{"formula": "C", "case": "substitutional boron (BC) in a sheet, 5.56% B", "xc": "r2SCAN+rVV10", "vacuum work function [eV]": 5.40}
{"formula": "HfZrH4(010) surface", "sg": "C2/m, #12", "case": "3.5 Å film", "xc": "GGA-PBE", "vacuum work function [eV]": 2.78}
{"formula": "TaFeP(010) surface", "sg": "Pnma, #62", "case": "3.5 Å film", "xc": "LDA", "remark": "doubtful", "vacuum work function [eV]": 4.83}
{"formula": "Nb2CS2", "case": "nanosheet", "xc": "GGA-PBEsol", "vacuum work function [eV]": 5.69}
{"formula": "Pd", "case": "slab cut parallel to the (001) plane, about 10 Å thick, with Au for the outermost Pd", "xc": "PBE+SOC", "vacuum work function [eV]": 5.21}
{"formula": "MoS2", "case": "Ta substituting for Mo in a sheet, 1 in 12", "xc": "WC", "vacuum work function [eV]": 5.97}
{"formula": "NbWMo", "case": "slab cut parallel to the (010) plane, about 9 Å thick (on the ordered crystal's own axes), with Ta for the outermost Mo", "xc": "GGA-PBE", "vacuum work function [eV]": 4.68}
{"formula": "BeTiB(11-20) surface", "sg": "P-6m2, #187", "case": "4.9 Å film", "xc": "GGA-PBE", "vacuum work function [eV]": 4.27}